First-principles data

Crystal & Space group & Functional & v$_L$ (polycrystal) [km/s] & Transverse acoustic velocity v$_T$ in polycrystalline form [km/s] & Debye temperature from elastic constants [K] \\
\hline
HfLu$_2$B$_6$ & R$\bar{3}$m & PBEsol & 6.874 & 4.488 & 669.8 \\